First-principles data

## Na2Se3 in Cmc21
r2SCAN+rVV10 results
average electron effective mass: 0.39 m0

## YScTa2O8 in P2
LDA results
average electron effective mass: 1.79 m0

## ordered Hf0.75Zr0.25S2 in P-3m1, free-standing 2D crystal, layer count 1
revPBE results
average electron effective mass: 0.42 m0

## SnGeS2 in Pmc21
r2SCAN+rVV10 results
remark: doubtful
average electron effective mass: 0.34 m0

## TiPt2S2Se4 in Cm, free-standing 2D crystal, layer count 1
rev-vdW-DF2 results
average electron effective mass: 0.83 m0

## InGaSSe in R3m
PBE+D3(BJ) results
average electron effective mass: 0.12 m0

## ZnSnO3 in C2/m
PBEsol results
average electron effective mass: 0.22 m0

## BaSrF4 in R-3m
PBE results
average electron effective mass: 0.50 m0